{"compound": "reaction Pt(MeCp)(CH3)3* + O* → Pt(MeCp)(CH2)(CH3)2* + OH* on Pt(111)", "method": "RPBE//rev-vdW-DF2", "remark": "this method puts whole depositions too far uphill", "reaction energy for separately adsorbed reactants and products [eV]": -0.60}